Simulation summary

Crystal & Symmetry & System & Functional & Remark & Result \\
\hline
ScHf5 & P-62m & interstitial O & DFT (r2SCAN) & - & E$_{bind}$ (single O interstitial) 5.94 eV; ΔV on adding one O atom 2.5 Å³; change in total cell magnetisation on addition of one oxygen atom 0.00 Bohr magnetons \\
CoB & Pnma & interstitial O & DFT (r2SCAN) & - & E$_{bind}$ (single O interstitial) -2.97 eV; ΔV on adding one O atom 12.3 Å³; change in total cell magnetisation on addition of one oxygen atom 0.51 Bohr magnetons \\
wurtzite CoO & - & O$_{\mathrm{i}}$ center & r²SCAN+U & - & E$_{bind}$ (single O interstitial) -0.96 eV; ΔV on adding one O atom 0.9 Å³; change in total cell magnetisation on addition of one oxygen atom 2 Bohr magnetons; magnitude of ΔV on incorporation of one O atom 0.95 Å³ \\
MoRu$_7$ & P$\bar{6}$m2 & O$_{\mathrm{i}}$ center & DFT (r2SCAN) & - & E$_{bind}$ (single O interstitial) -0.44 eV; ΔV on adding one O atom 10.9 Å³; change in total cell magnetisation on addition of one oxygen atom 0.00 Bohr magnetons \\
WZ InP & - & O$_{\mathrm{i}}$ center & r²SCAN+rVV10 & - & E$_{bind}$ (single O interstitial) 1.37 eV; ΔV on adding one O atom 13.2 Å³; change in total cell magnetisation on addition of one oxygen atom 0.00 Bohr magnetons \\
half-Heusler NiZnSb & - & O$_{\mathrm{i}}$ center & DFT (PBEsol) & - & E$_{bind}$ (single O interstitial) 0.23 eV; ΔV on adding one O atom 12.8 Å³; change in total cell magnetisation on addition of one oxygen atom 0.00 Bohr magnetons \\
Nb3Ge2 & P4/mbm & interstitial O & DFT (r2SCAN) & - & E$_{bind}$ (single O interstitial) 2.44 eV; ΔV on adding one O atom 7.0 Å³; change in total cell magnetisation on addition of one oxygen atom 0.00 Bohr magnetons \\
ZrTa$_2$C & Cmmm & O$_{\mathrm{i}}$ center & DFT (r2SCAN) & - & E$_{bind}$ (single O interstitial) 4.45 eV; ΔV on adding one O atom 4.6 Å³; change in total cell magnetisation on addition of one oxygen atom 0.00 Bohr magnetons \\
HfZr$_4$O & C2/c & O$_{\mathrm{i}}$ center & DFT (r2SCAN) & - & E$_{bind}$ (single O interstitial) 5.96 eV; ΔV on adding one O atom 0.9 Å³; change in total cell magnetisation on addition of one oxygen atom 0.00 Bohr magnetons \\
Sc$_5$WRu$_6$ & Cmmm & O$_{\mathrm{i}}$ center & DFT (r2SCAN) & - & E$_{bind}$ (single O interstitial) 3.45 eV; ΔV on adding one O atom 7.6 Å³; change in total cell magnetisation on addition of one oxygen atom 0.00 Bohr magnetons \\
Zr$_2$V$_2$C$_3$ & C2/m & O$_{\mathrm{i}}$ center & DFT (r2SCAN) & - & E$_{bind}$ (single O interstitial) 3.70 eV; ΔV on adding one O atom -0.2 Å³; change in total cell magnetisation on addition of one oxygen atom 0.00 Bohr magnetons \\
Ti6N & P-31m & interstitial O & DFT (r2SCAN) & - & E$_{bind}$ (single O interstitial) 6.14 eV; ΔV on adding one O atom 2.3 Å³; change in total cell magnetisation on addition of one oxygen atom 0.00 Bohr magnetons \\
Ta$_3$AlC$_2$ MAX phase & - & O$_{\mathrm{i}}$ center & DFT (r2SCAN) & - & E$_{bind}$ (single O interstitial) 3.64 eV; ΔV on adding one O atom 2.7 Å³; change in total cell magnetisation on addition of one oxygen atom 0.00 Bohr magnetons \\
GeSiS4 & I-4 & interstitial O & DFT (r2SCAN) & with the framework broken & E$_{bind}$ (single O interstitial) 0.92 eV \\
ZnZr6N4 & Cmcm & interstitial O & DFT (r2SCAN) & - & E$_{bind}$ (single O interstitial) 4.13 eV; ΔV on adding one O atom 6.3 Å³; change in total cell magnetisation on addition of one oxygen atom 0.00 Bohr magnetons \\
ε-Ag3Sn & Pmmn & interstitial O & DFT (r2SCAN) & - & E$_{bind}$ (single O interstitial) 0.65 eV; ΔV on adding one O atom 13.5 Å³; change in total cell magnetisation on addition of one oxygen atom 0.00 Bohr magnetons \\